{"formula": "CaMgZn₂Al₂", "sg": "P-3m1, #164", "case": "neutral point defect V_Zn, 36-atom cell", "xc": "r²SCAN", "average outward displacement of the defect's nearest neighbors [Å]": -0.225, "largest displacement of a host atom [Å]": 0.451}
{"formula": "NbW₅Mo₂", "sg": "C2/m, #12", "case": "neutral point defect V_Mo, 24-atom cell", "xc": "r²SCAN", "average outward displacement of the defect's nearest neighbors [Å]": -0.013, "largest displacement of a host atom [Å]": 0.033}
{"formula": "Ta₂PtAl₃", "sg": "R-3m, #166", "case": "neutral point defect Pt_Al, 24-atom cell", "xc": "r²SCAN", "average outward displacement of the defect's nearest neighbors [Å]": 0.007, "largest displacement of a host atom [Å]": 0.104}
{"formula": "Zr₂TiPtSi₄", "sg": "Pm, #6", "case": "neutral point defect V_Zr (15-fold site), 32-atom cell", "xc": "r²SCAN", "average outward displacement of the defect's nearest neighbors [Å]": -0.037, "largest displacement of a host atom [Å]": 0.308}
{"formula": "Pb₇Se₆Te", "sg": "R-3m, #166", "case": "neutral point defect Se_Pb (site 3 of 4), 42-atom cell", "xc": "HSE", "average outward displacement of the defect's nearest neighbors [Å]": 0.036, "largest displacement of a host atom [Å]": 0.237}
{"formula": "NaLi₂InF₆", "sg": "R3, #146", "case": "neutral point defect Li_Na, 40-atom cell", "xc": "r²SCAN", "average outward displacement of the defect's nearest neighbors [Å]": -0.116, "largest displacement of a host atom [Å]": 0.161}
{"formula": "Sr₂RuCoO₆", "sg": "C2/m, #12", "case": "neutral point defect V_Ru, 40-atom cell", "xc": "r²SCAN", "average outward displacement of the defect's nearest neighbors [Å]": 0.287, "largest displacement of a host atom [Å]": 0.394}
{"formula": "Ti3MoSi4", "sg": "Pmmm", "case": "neutral Mo vacancy, 32-atom cell", "xc": "r²SCAN", "average outward displacement of the defect's nearest neighbors [Å]": -0.093, "largest displacement of a host atom [Å]": 0.166}
{"formula": "Hf2S3", "sg": "R-3", "case": "neutral Hf vacancy (site 1 of 3), 30-atom cell", "xc": "r²SCAN", "average outward displacement of the defect's nearest neighbors [Å]": 0.036, "largest displacement of a host atom [Å]": 0.107}
{"formula": "Sc₃Pt₂Sn₃", "sg": "P31m, #157", "case": "neutral point defect V_Sc, 24-atom cell", "xc": "r²SCAN", "average outward displacement of the defect's nearest neighbors [Å]": -0.092, "largest displacement of a host atom [Å]": 0.306}
{"formula": "Cs2SbOF5", "sg": "I4mm", "case": "neutral F vacancy (3-fold site), 36-atom cell", "xc": "r²SCAN", "average outward displacement of the defect's nearest neighbors [Å]": -0.191, "largest displacement of a host atom [Å]": 0.192}
{"formula": "Ti2PdIn", "sg": "P4/mmm", "case": "neutral Pd vacancy, 32-atom cell", "xc": "r²SCAN", "average outward displacement of the defect's nearest neighbors [Å]": 0.013, "largest displacement of a host atom [Å]": 0.035}
{"formula": "TaMoCN", "sg": "P3m1", "case": "neutral C-on-N antisite (next to 6 Ta), 32-atom cell", "xc": "r²SCAN", "average outward displacement of the defect's nearest neighbors [Å]": -0.004, "largest displacement of a host atom [Å]": 0.029}
{"formula": "YPd₃Se₄", "sg": "Pm-3n, #223", "case": "neutral point defect V_Pd, 32-atom cell", "xc": "r²SCAN", "average outward displacement of the defect's nearest neighbors [Å]": -0.003, "largest displacement of a host atom [Å]": 0.100}
{"formula": "Ti₅Cu₂Al₃", "sg": "P-1, #2", "case": "neutral point defect Cu_Ti (next to 8 Al and 4 Ti), 30-atom cell", "xc": "r²SCAN", "average outward displacement of the defect's nearest neighbors [Å]": -0.031, "largest displacement of a host atom [Å]": 0.113}
{"formula": "Mg₃VRh₄", "sg": "P4/mmm, #123", "case": "neutral point defect Vac_V, 32-atom cell", "xc": "r²SCAN", "average outward displacement of the defect's nearest neighbors [Å]": -0.018, "largest displacement of a host atom [Å]": 0.068}
{"formula": "TiNb₅Mo₆", "sg": "Immm, #71", "case": "neutral point defect V_Nb (site 3 of 3), 24-atom cell", "xc": "r²SCAN", "average outward displacement of the defect's nearest neighbors [Å]": -0.057, "largest displacement of a host atom [Å]": 0.081}
{"formula": "PbSn₂Te₃", "sg": "Immm, #71", "case": "neutral point defect V_Te (site 1 of 2), 30-atom cell", "xc": "r²SCAN", "average outward displacement of the defect's nearest neighbors [Å]": -0.150, "largest displacement of a host atom [Å]": 0.383}
{"formula": "Cu₃In₇", "sg": "Im-3m, #229", "case": "neutral point defect Cu_In (4-fold site), 40-atom cell", "xc": "r²SCAN", "average outward displacement of the defect's nearest neighbors [Å]": -0.077, "largest displacement of a host atom [Å]": 0.341}
{"formula": "Ti₃MoNi₂", "sg": "P4/mmm, #123", "case": "neutral point defect V_Ti (next to 4 Mo, 4 Ni and 6 Ti), 24-atom cell", "xc": "r²SCAN", "average outward displacement of the defect's nearest neighbors [Å]": 0.003, "largest displacement of a host atom [Å]": 0.546}
{"formula": "Hg₇SeTe₆", "sg": "Cm, #8", "case": "neutral point defect V_Hg (site 3 of 7), 42-atom cell", "xc": "r²SCAN", "average outward displacement of the defect's nearest neighbors [Å]": -0.270, "largest displacement of a host atom [Å]": 0.293}
{"formula": "Nb2Mo2S7Se", "sg": "P3m1", "case": "neutral S vacancy (site 7 of 7), 36-atom cell", "xc": "r2SCAN+D3(BJ)", "average outward displacement of the defect's nearest neighbors [Å]": 0.098, "largest displacement of a host atom [Å]": 0.124}
{"formula": "Cr2Ti2NbN5", "sg": "I4mm", "case": "neutral N vacancy (next to 1 Cr, 4 Nb and 1 Ti), 50-atom cell", "xc": "r²SCAN", "remark": "not the ground state", "average outward displacement of the defect's nearest neighbors [Å]": -0.109, "largest displacement of a host atom [Å]": 0.153}
{"formula": "Ga₇P₃As₃Sb", "sg": "Cm, #8", "case": "neutral point defect P_As (site 2 of 3), 42-atom cell", "xc": "r²SCAN", "average outward displacement of the defect's nearest neighbors [Å]": -0.065, "largest displacement of a host atom [Å]": 0.065}